ordered Ir2Ge0.5Si0.5 in R-3m | PBEsol | density 15.89 g/cm³ | mean distance to the nearest neighbour 2.428 Å | lattice constant a 3.998 Å | lattice constant c 19.70 Å | mean distance from the Ir site to its 10 nearest neighbours 2.681 Å
Ni in Fm-3m | PBE (remark: doubtful) | density 8.962 g/cm³ [measured: density 8.9 g/cm³ (fibre)]
CaCu3O12Ti4 in Im-3, +0.75% biaxial strain in the (001) plane | PBE | density 4.862 g/cm³ | mean distance to the nearest neighbour 2.015 Å | shortest distance from Ca to its first shell of neighbours 2.614 Å | longest distance from Ca to its first shell of neighbours 2.637 Å | strain normal to the (001) plane -0.472 %
ordered Sn0.2Ge0.8Se in R3m | PBEsol | density 5.880 g/cm³ | mean distance to the nearest neighbour 2.716 Å | lattice constant a 3.970 Å | lattice constant c 49.91 Å | mean distance from the Se site to its first shell of neighbours 2.810 Å
MgO2Sn in P4mm | r2SCAN+D3(BJ) | density 4.218 g/cm³ | mean distance to the nearest neighbour 2.035 Å | lattice constant a 3.815 Å | lattice constant c 4.734 Å | mean distance from the Mg site to its 4 nearest neighbours 1.984 Å
ordered AlSb0.8As0.2 in R3m | PBEsol | density 4.129 g/cm³ | mean distance to the nearest neighbour 2.605 Å | lattice constant a 4.295 Å | lattice constant c 52.63 Å | mean distance from the Al site to its 4 nearest neighbours 2.632 Å
Ba2SrSn3O9 in P4/mmm | PBE | density 6.666 g/cm³ | mean distance to the nearest neighbour 2.241 Å | lattice constant a 4.153 Å | lattice constant c 12.46 Å | mean distance from the Sn site to its 6 nearest neighbours 2.076 Å
Ca2O6PbZr in P4/mmm | PBE | density 5.417 g/cm³ | mean distance to the nearest neighbour 2.242 Å | lattice constant a 5.892 Å | lattice constant c 4.191 Å | mean distance from the Ca site to its 12 nearest neighbours 2.952 Å